Calculated properties

TiC (space group P-6m2) by HISS → density of states within about 0.2 eV of the Fermi energy 0.098 states/eV per atom
TiV4W (space group F-43m) by r²SCAN+SOC → density of states within about 0.2 eV of the Fermi energy 1.491 states/eV per atom
Nb3B4 (space group Immm) by PBEsol → density of states within about 0.2 eV of the Fermi energy 0.294 states/eV per atom
Au (space group Fm-3m), +3% biaxial strain in the (111) plane by PBEsol → density of states within about 0.2 eV of the Fermi energy 0.287 states/eV per atom, Fermi velocity averaged over the Fermi surface 13.36 10⁵ m/s, Drude plasma energy ħω_p averaged over directions 8.819 eV, Drude plasma frequency for light polarized in the basal plane 8.764 eV, c-axis Drude plasma frequency 8.927 eV, ⟨ρλ⟩ (orientational average) 8.544 10⁻¹⁶ Ω m² [experiment: unstrained Au (Fm-3m): plasma energy = 9 eV, plasma energy = 8.6 eV (Drude model), plasma energy = 8.7 eV]
Ti6In2N (space group Fm-3m) by LDA → density of states within about 0.2 eV of the Fermi energy 1.483 states/eV per atom
Al4NAs3 (space group Amm2) by r²SCAN+D4 (remark: doubtful: the average over energy may be far from the value at the Fermi level itself, and can even change the other way) → density of states within about 0.2 eV of the Fermi energy 0.076 states/eV per atom
GaB4N4Sb (space group Imm2) by optPBE-vdW → density of states within about 0.2 eV of the Fermi energy 0.131 states/eV per atom
HfMo3N4 (space group I4/mmm) by BEEF-vdW → density of states within about 0.2 eV of the Fermi energy 0.693 states/eV per atom